* BeCd2ZnS4 [R3m], (11-20) surface, 7.7 Å film: HSE06 mean nearest-neighbor separation 2.279 Å, slab thickness between the outermost nuclei 6.687 Å, separation of the closest pair of atoms 2.023 Å
* Ga6Te5Se [No. 8]: TASK electron band mass 0.38 m_0
* sulphotsumoite (Bi3Te2S), W(Bi) center (next to 3 S), with 16.7% tungsten: revM11 (remark: doubtful: the moment doesn't fit the electron count, so bands are partly filled on this k-mesh) theoretical energy separation between the highest filled and lowest empty states 0.000 eV, total magnetization of the cell 1.5 μB, largest single-site spin moment (m_max) 1.833 μB
* anti-ReO3 copper nitride, Pd(Cu) center, substitution level 1/24: r²SCAN a 3.800 Å, ⟨d⟩ from the doped site to its 2 NNs 2.025 Å, ΔV_atom/V_atom 0.843 %
* MgAcReO6 [No. 149], neutral Re(i) center, 27-site supercell: PBEsol+SOC (remark: doubtful: the moment doesn't fit the electron count, so bands are partly filled on this k-mesh) total magnetization of the cell 0.895 μB, largest single-site spin moment (m_max) 0.603 μB, maximum absolute local orbital moment 0.096 μB
* Ir4CuAl5(110) surface [No. 123], 4.2 Å slab: SOGGA (remark: doubtful: it includes the strain energy of another functional's geometry) surface energy σ 2.34 J/m^2
* barium iodide [No. 157], Se(I) center (4-fold site), substitution level 1/18: r²SCAN total magnetization of the cell 0.995 μB, largest single-site spin moment (m_max) 0.424 μB
* ThIrSi3 [No. 107], neutral H(i) center, 25 atoms per supercell, pure elements as reference: SevenNet-l3i5 (machine-learned potential) energy of formation 0.36 eV
* SrAs2Se4 [P1]: r²SCAN compression modulus 19 GPa
* SnTi3O7 [No. 11], Bi(Sn) center, substitution level 1/4: r²SCAN a 6.550 Å, b-axis length 3.792 Å, lattice constant c 10.71 Å, ⟨d⟩ from the doped site to its 5 NNs 2.333 Å, ΔV_atom/V_atom -0.106 %
* Mg9In2Sn [No. 123], neutral In(i) center, 24-site supercell: GAM electronic DOS in a window of about ±0.4 eV centered on the Fermi energy 0.409 states/eV per atom
* MnRhAs [No. 186], neutral Mn(Rh) center, 36 atoms per supercell, pure elements as reference: GGA-PBEsol (remark: doubtful) energy of formation 0.60 eV